According to r2SCAN meta-GGA, ScMg2Ni in P4mm has a mean atomic volume of 19 Å³/atom.
According to r2SCAN meta-GGA, tetragonal Ru₃Sr₂O₁₂ in I4₁/a, No. 88 has a formation energy from the elements of -1.5 eV atom⁻¹.
According to r2SCAN meta-GGA, a (131)-oriented monoclinic Sc₆GeTe₅ surface in C2/m, No. 12 has a work function Φ of 3.4 eV.
According to r2SCAN meta-GGA, tetragonal AlLa₂KSe₅ in I4/mcm, No. 140 has a mean atomic volume of 28 Å³/atom.
At the r2SCAN meta-GGA level, monoclinic OsReV₂TaHf in Cm, No. 8 shows a formation energy from the elements of -0.4 eV atom⁻¹.
According to r2SCAN meta-GGA, ZrTa2C2 in R-3m has a shear elastic modulus of 166 GPa and an elastic modulus (E) of 408 GPa.
According to SCAN, orthorhombic silver antimonate (AgSbO₃) in Cmce, No. 64 has a formation energy from the elements of -1.1 eV atom⁻¹.
According to derived from HSE06, and from the study of doping limits (r2SCAN+rVV10, against HSE06's band edges), CsAgTe in P-1 has a Fermi energy range ΔEF between the two doping limits of 0.88 eV.
At the r2SCAN+rVV10 level, monoclinic Pt₂Br₃F₅ in P2/c, No. 13 shows a formation energy from the elements of -1.1 eV atom⁻¹.
At the r2SCAN meta-GGA level, a (201)-oriented monoclinic MoVLiO₆ surface in P2/m, No. 10 (remark: about 1.4 eV less on a face of like energy; the crystal distorts in a learned potential) shows a depth of the valence band maximum below the vacuum level in semilocal DFT of 8.44 eV and a semilocal electron affinity χ = E_vac − EC of 5.84 eV.
At the r2SCAN+rVV10 level, a (011)-oriented orthorhombic ZnLi₂Se₂ surface in Pmm2, No. 25 shows an E_surf of 0.5 J/m^2.
At the r2SCAN meta-GGA level, tetragonal Y₄CaN₄ in I4/m, No. 87 shows a mean atomic volume of 17 Å³/atom.